α-cristobalite SiO2(101) with 4.9 single silanols per nm², band of the bend of OH bonded to Si (the lower in wavenumber of 2 such; 3 modes per cell) at the reacting site after the step In-O-H* + HfCl4 → In-O-HfCl3* + HCl (earlier: InMe3 binds at O-H and loses Me as CH4, then H2O replaces the grafted group's Me with OH, releasing CH4 (twice)), 1.6 nm² cell by rev-vdW-DF2 (remark: such values missed their lab check in r2SCAN+rVV10; the product may have lower forms) -> ω_harm (intensity-weighted mean) 865 cm^-1